DFT results

With PET-MAD-S 1.6 (machine-learned potential), we obtain for rhombohedral C2 Si1 Zr1 (space group R3m) a heat of formation of -0.05 eV per atom.

Calculations on monoclinic ordered NiGe0.5Si0.5 (space group Pm) with PET-OMat-S (machine-learned potential) yield a heat of formation of -0.32 eV per atom.

With PET-MAD-S 1.6 (machine-learned potential), we obtain for trigonal As1 Ga3 N1 P1 (space group P3m1) a heat of formation of -0.26 eV per atom.

With PBEsol, we obtain for rhombohedral ordered Ga0.75Al0.25P (space group R3m) a heat of formation of -0.45 eV per atom.